α-cristobalite SiO2(101) with a single-silanol density of 4.9 nm⁻², band of the Si-O stretch of OH bonded to Si (mixed with the motion of the slab's own bonds; the lower in wavenumber of 2 such; one mode per cell) at the reacting site after the step O-H* + Hf(MeCp)2Me(OMe) → O-Hf(MeCp)2(OMe)* + CH4, 1.6 nm² surface cell; rev-vdW-DF2 (remark: not checked against measurements; the product may have lower forms); infrared intensity (per cell, field normal to the surface) 65 km/mol
GaP, vacant Ga site (VGa), most favourable atomic arrangement for each defect charge; HSE (remark: it may have changed its form; not checked against measurements); change in formation energy at -2% biaxial strain in the (001) plane in the most favourable orientation (charge -1, Fermi level at the valence band top) -362 meV
V_O filled by one H in amorphous In-Zn-O, In:Zn = 1:2; HSE (remark: a learned potential made the glass; not checked against measurements); standard deviation over sites of the reaction energy per H of filling the vacancy from H2 gas (charge 0 when empty and +1 when filled, Fermi level at the conduction band minimum) 0.35 eV; standard deviation over sites of the reaction energy per H of filling the vacancy from H2 gas (charge +2 when empty and +1 when filled, Fermi level at the conduction band minimum) 0.42 eV
InGaZnO4 (P2/m), Au atom occupying a Ga lattice site (AuGa), cation-ordered structure, total magnetic moment 1 μB for q = +1 and 0 μB for q = 0; r²SCAN (remark: such values missed their lab check); effective phonon energy (charge +1, along the +1/0 configuration coordinate) 26 meV; relaxation energy (charge 0, from the geometry of charge +1) 0.72 eV; Huang Rhys factor (charge 0, from the geometry of charge +1) 20; effective phonon energy (charge 0, along the +1/0 configuration coordinate) 27 meV; emission width at 0 K (electron capture at charge +1) 0.42 eV
amorphous indium gallium zinc oxide with an atomic ratio of In:Ga:Zn = 2:2:1, O atom (bonded to 2 In, 1 Ga and 1 Zn at 1.89 to 2.15 Å), defect-free, melt-quenched sample 5; HSE06 on r2SCAN geometries (remark: such values missed their lab check; a learned potential made the glass); quadrupole coupling C_Q of ¹⁷O -2.71 MHz
o-HfO2 (Pca2₁, polar), on a (001) polar-phase template at -1% epitaxial strain, each phase in its own minimum-energy orientation; RPA@r2SCAN on r2SCAN+rVV10 geometries (remark: not checked against measurements); energy relative to the polar Pca21 film 0.0 meV per formula unit
YSi (Cmcm), off-stoichiometric, +0.2 at.% Y; RPBE + transition-state theory with r2SCAN vibrations (remark: the same calculation in r2SCAN missed its lab check on diffusion in compounds; a lower path may exist); Arrhenius activation energy at 300 °C of the net-transport (not tracer) diffusivity of whole formula units (along a) 4.17 eV; log10 of the net-transport (not tracer) diffusivity of whole formula units in cm²/s at 100 °C (along a) -57.4; log10 of the net-transport (not tracer) diffusivity of whole formula units in cm²/s at 300 °C (along a) -37.8; log10 of the net-transport (not tracer) diffusivity of whole formula units in cm²/s at 400 °C (along a) -32.4
the reaction N2H4* → NH2NH* + H* on Ru(0001) precovered with 1.3 PhEt per nm², 1.59 nm² cell, PhEt: ethylbenzene; optB88-vdW//rev-vdW-DF2 (remark: not checked against measurements); reaction energy (each species adsorbed separately) -0.73 eV
gaseous ZnH(NMe2), name: (dimethylamido)hydridozinc; PBE0-D3(BJ)//ωB97X-D3(BJ) (remark: not checked against measurements; the ion is at best metastable); adiabatic electron affinity -0.15 eV; anion vertical detachment energy 0.72 eV
fluorite-type NiSi2, Sn atom occupying a Si lattice site (SnSi); GGA-PBEsol (remark: not checked against measurements); relaxation volume 10.8 Å³; slope of the formation energy with tensile biaxial strain in the (001) plane -62 meV/%; slope of the formation energy with tensile strain under uniaxial stress along [100] -18 meV/%
gaseous Co(NH2NH)Cl; PW6B95-D3(BJ)//ωB97X-D3(BJ); energy of the doublet relative to the quartet 35.8 kJ/mol
diamond cubic Si (Fd-3m), vacancy of Si next to interstitial F, net spin 0 μB at charge +1 and 1 μB at charge 0; HSE (remark: such values missed their lab check); relaxation energy (charge +1, from the geometry of charge 0) 0.19 eV; Huang Rhys factor (charge +1, from the geometry of charge 0) 15; effective phonon energy (charge +1, along the +1/0 configuration coordinate) 12 meV; relaxation energy (charge 0, from the geometry of charge +1) 0.10 eV; Huang Rhys factor (charge 0, from the geometry of charge +1) 7.7; effective phonon energy (charge 0, along the +1/0 configuration coordinate) 13 meV